Crystal & Space group & Theory & Result \\
\hline
Ba$_6$Rh$_2$AsI$_3$ & C2/m & HSE06 & computed least direct gap 1.26 eV; computed band gap with spin-orbit coupling 1.26 eV; computed least direct gap with spin-orbit coupling 1.26 eV \\
Ca$_2$Au$_6$Ga & P-3m1 & r²SCAN & absorption of a small sphere in water (400 to 700 nm) 25 μm²/μm³; absorption of a small sphere in water (700 to 1350 nm) 3.4 μm²/μm³ \\